DFT-LDA gives LaSi2 (space group P6/mmm) a formation energy of -0.69 eV atom⁻¹. Measurements on LaSi2 (I41/amd) find a formation enthalpy of -44.4 kcal/mol (298 K). vdW-DF3-opt2 predicts that YCu5Te (space group P4/mmm) has a formation energy of 0.11 eV atom⁻¹. SevenNet-0 (machine-learned potential) predicts that Sc2HfO5 (space group C2/c) has a formation energy of -3.56 eV atom⁻¹. DFT (PBEsol) predicts that ZrSi4C2Ge3 (space group Imm2) has a formation energy of 0.09 eV atom⁻¹. DFT (r2SCAN) predicts that Fe3Pt6MnNi2 (space group C2/m) (remark: not the ground state) has a formation energy of -0.35 eV atom⁻¹. hybrid DFT (HSE06) predicts that Pb3CdSTe3 (space group Amm2) has a formation energy of -0.46 eV atom⁻¹. rVV10 gives Ni5AsTe2 (space group I4/mmm) a formation energy of -0.12 eV atom⁻¹. DFT-LDA predicts that CsK2F3 (space group P-3m1) (remark: doubtful: it includes the strain energy of another functional's geometry) has a formation energy of -2.85 eV atom⁻¹. MS2 gives In2Ga2AlSb5 (space group R3m) (remark: doubtful: it includes the strain energy of another functional's geometry) a formation energy of -0.10 eV atom⁻¹. PET-OMat-S (machine-learned potential) gives CsRhS2 (space group Immm) a formation energy of -0.69 eV atom⁻¹. AM05 predicts that V2Ru3Zn (space group P4/mmm) (remark: doubtful: it includes the strain energy of another functional's geometry) has a formation energy of -0.26 eV atom⁻¹. PET-MAD-S 1.6 (machine-learned potential) gives CaZnSi3 (space group I4mm) a formation energy of -0.12 eV atom⁻¹. DFT (PBEsol) predicts that CaCdAgIn (space group F-43m) has a formation energy of -0.31 eV atom⁻¹. DFT (r2SCAN) gives Pt9CdIn2 (space group P-3m1) a formation energy of -0.37 eV atom⁻¹. OFR2 gives ordered Hf0.25Zr0.75Au2 (space group Immm) a formation energy of -0.62 eV atom⁻¹. DFT-LDA gives Sn7Ge3PbSi (space group P3m1) a formation energy of 0.10 eV atom⁻¹.